When a vanadium dopant on a Cr site (site 1 of 3) in TlCr5Se8 (P-1) (1/10 substitution) is calculated with HISS, the calculated widest gap near the Fermi level is 1.262 eV, the calculated gap between filled and empty levels is 1.262 eV, the net spin moment of the cell is 29 μB and the largest spin moment on one atom is 3.202 μB.